Q: What does TM give for intermetallic ScZrRu2 (space group Fm-3m)?
A: The density of states within about 0.2 eV of the Fermi level is 0.433 states/eV per atom and the mean Fermi velocity is 6.612 10⁵ m/s.

Task: estimate the DFT-r2SCAN result for intermetallic MgTaCo2 (space group P4/mmm) (under biaxial strain of +0.8% in the (001) plane).
Answer: volume 14.5 Å³/atom